Calculated properties

According to LAK on r2SCAN geometries, an O atom (bonded to 2 Ga and 1 Zn at 1.82 to 2.10 Å) in amorphous InGaZnO4 (a-InGaZnO4) (no defects, quench #2) (remark: such values missed their lab check; a learned potential made the glass) has a NQCC C_Q for ¹⁷O of 4.35 MHz.